Formula & Symmetry & Case & Method & Remark & Result \\
\hline
niobium carbide (NbC) & Fm-3m, no. 225 & cleavage fracture on (111) planes, cleaved between atomic layers 1.29 Å apart, one surface C-terminated and the other Nb-terminated & r2SCAN meta-GGA & not checked against measurements; r2SCAN probably overstates the clean faces' magnetism & unrelaxed cleavage energy (total for both faces) 9.85 J/m^2; ideal cleavage strength (rigid separation) 65.5 GPa; critical opening δc at peak cohesive stress 0.68 Å; unrelaxed cleavage energy per broken bond 1.78 eV \\
cobalt aluminide (CoAl) & Pm-3m, no. 221 & cleavage fracture on (211) planes, cleaved between atomic layers 1.15 Å apart, each surface terminated by both Co and Al & PBEsol on rescaled r²SCAN geometries & not checked against measurements; alternating moments, which are left out, would lower it & unrelaxed cleavage energy (total for both faces) 5.92 J/m^2; maximum traction under rigid separation (estimated at the r2SCAN peak-traction opening) 36.4 GPa \\
bismuth (Bi) & R-3m, no. 166 & cleavage fracture on (11-20) planes, A7 crystal structure, cut where the interlayer distance is 2.27 Å & RPBE on rescaled r²SCAN geometries & not checked against measurements & unrelaxed cleavage energy (total for both faces) 0.967 J/m^2; maximum traction under rigid separation (estimated at the r2SCAN peak-traction opening) 6.22 GPa \\
ruthenium dioxide (RuO2) & P4_2/mnm, no. 136 & cleavage fracture on (110) planes, tetragonal rutile structure, split between adjacent oxygen planes spaced 0.70 Å apart & RPBE on rescaled r²SCAN geometries & not checked against measurements; alternating moments, which are left out, would lower it & unrelaxed cleavage energy (total for both faces) 2.25 J/m^2; maximum traction under rigid separation (estimated at the r2SCAN peak-traction opening) 23.0 GPa \\